compound & symmetry & case & method & remark & result \\
\hline
tetragonal (P42/nmc) ZrO$_2$ with Ce on 6.25% of the cation sites, the dopants occupying adjacent cation planes in turn, normal to the b axis of the polar phase & - & fully relaxed Zr$_{30}$Ce$_2$O$_{64}$ supercell & HSE06 on r2SCAN+rVV10 geometries & the same calculation in r2SCAN+rVV10 missed its lab check & E − E_Pca2_1 23.4 meV per formula unit \\
the reaction Cu(CF3C(O)CC(CF3)O)(hfac)* → Cu(hfac)* + CF3C(O)CC(CF3)O* on Al-terminated θ-CuAl2(001) & - & hfac: hexafluoroacetylacetonate & optB88-vdW//rev-vdW-DF2 & the same calculation in rev-vdW-DF2 missed its lab check; the saddle has no imaginary mode on a rigid slab; the surface itself rearranges; further bonds break past the saddle & activation barrier relative to the adsorbed reactant 0.72 eV \\
ordered Hf$_{0.5}$Zr$_{0.5}$O$_2$ & Pc, No. 7 & $\mathrm{Fe_{Hf}}$ center, polar orthorhombic phase, Hf and Zr in alternate (001) planes, charge -1, spin 5/2, about C1 symmetry, nucleus: Zr with 7 O at 2.02 to 2.29 Å, 3.59 Å from the atom with the most spin & PBEsol on HSE06 geometries & not checked against measurements; the sign means little, as η is near 1 & ⁹¹Zr nuclear quadrupole coupling constant (NQCC) 21.1 MHz \\
intermediate (IM) on the aqueous-phase pathway for Y–O bond breaking by HCl in the Y(OH)$_2$(H$_2$O)-OY(OH)$_2$(H$_2$O) cluster model of Y$_2$O$_3$ & - & 3 further explicit waters, etchant at 1 mol/L, its parts already together, a path on which the metal first binds the new group; at this point: with the bond whole and a new group other than water on the metal & B3LYP-D4/C-PCM & - & Y–O(leaving group) distance 2.238 angstrom; Y–Cl bond distance (new bond) 2.639 angstrom; bond angle between the newly attached and departing groups 130 deg \\
dehydrated amorphous SiO$_2$ with 1.4 free OH groups per nm² and strained, exposed Si atoms & - & tetrakis(dimethylamido)hafnium adsorbed on a full inhibitor layer of butanethiol (bound by BuSH → C4H9S* + H*; 0.7 per nm²), A = 1.45 nm², P = 10 Pa & transition-state theory on ωB97M-V//r2SCAN+rVV10 & not checked against measurements; one patch of a glass that a learned potential made; the slab has a lower form; with estimated vibrations & log10 θ$_{eq}$ of the intact molecule at 250 °C, neglecting reactions -0.3 \\
Pca2₁ ZrO$_2$ with 3.12% Ca on cation sites, compensated by vacancies on 1.56% of O sites & - & film orientation (001), biaxial strain -3%, alloy model: one Zr$_{31}$CaO$_{63}$ SQS, domain state: single, tensor axes: 1 = long axis, 3 = P direction from the fluorite reference & r²SCAN & not checked against measurements & elastic modulus C44 87 GPa; elastic modulus C55 92 GPa; elastic modulus C66 135 GPa \\
gas-phase reaction ZrPhCl3 → ZrCl3 + Ph & - & - & a collision-limit estimate on ωB97M-V//PBE0-D3(BJ) & not checked against measurements & common logarithm of an upper bound on the high-pressure-limit rate constant in s⁻¹ at 200 °C -18.0; common logarithm of an upper bound on the high-pressure-limit rate constant in s⁻¹ at 300 °C -11.6; common logarithm of an upper bound on the high-pressure-limit rate constant in s⁻¹ at 400 °C -7.1 \\
O-site N dopant in amorphous InGaZnO (In/Ga/Zn = 1/4/1) & - & fourfold oxygen site, bonds before substitution 1.85, 1.90 and 2.13 Å to Ga and 2.20 Å to Zn, ε$_F$ at the CBM, ½N$_2$ and ½O$_2$ as references & r²SCAN & a learned potential made the glass; not checked against measurements, and a related check on crystals missed; one site in one model & formation energy at charge -1 3.86 eV \\
the reaction Rh(CH2CHCHCH2)Cp(g) + 19/2 O2(g) → Rh(s) + 9 CO2(g) + 9/2 H2(g) + H2O(g) & - & - & rev-vdW-DF2 & this method missed its lab check, putting depositions too far uphill & reaction energy (electronic) -39.13 eV; thermodynamic driving force as ΔG of reaction at 200 °C, each gas at 1 bar -41.65 eV; thermodynamic driving force as ΔG of reaction at 300 °C, each gas at 1 bar -42.07 eV; thermodynamic driving force as ΔG of reaction at 400 °C, each gas at 1 bar -42.51 eV \\
clean Mo(110) & - & reaction SiMe2(nOct)(NMe2) → C12H28NSi* + H* (by C-H scission; SiMe2(nOct)(NMe2) = (dimethylamino)dimethyl(octyl)silane), A = 1.54 nm², P = 10 Pa & transition-state theory on r2SCAN+rVV10 & this method missed its lab check on sticking probabilities; assumes that the H is carried off; crowded by its periodic images & log10 of the net rate per site in s⁻¹ at 150 °C, for this reaction in the absence of competing ones 4.2; log10 of the net rate per site in s⁻¹ at 250 °C, for this reaction in the absence of competing ones 4.2; log10 of the net rate per site in s⁻¹ at 350 °C, for this reaction in the absence of competing ones 4.2; log10 of the net rate per site in s⁻¹ at 450 °C, for this reaction in the absence of competing ones 4.1 \\
Y adatom on free-standing monolayer 2H-MoS$_2$ & - & - & HSE06 & a further charge may be stable & lowest-energy charge state for a mid-gap Fermi level 1 e; highest thermodynamically stable charge state 2 e; lowest stable charge state 0.00 e \\
the aqueous cleavage of the Si-O bond of Si(OH)3-OSi(OH)3 (a cluster model of SiO2) by F⁻ & - & 4 further explicit waters, etchant at 1 mol/L, associative path & ωB97M-V/C-PCM//B3LYP-D4 & this method missed its lab check & complexation free energy at 25 °C (reactant complex minus separated reactants) -16.1 kJ mol⁻¹; G(TS1) − G(separated reactants) for Si–F formation at 25 °C 13.3 kJ mol⁻¹; ΔG(separated reactants → intermediate adduct) at 25 °C -5.9 kJ mol⁻¹; ΔG‡(TS2) with respect to the separated reactants for Si–O bond scission at 25 °C 38.4 kJ mol⁻¹; relative Gibbs energy of the post-reaction complex (25 °C, separated reactants as zero) 10.9 kJ mol⁻¹ \\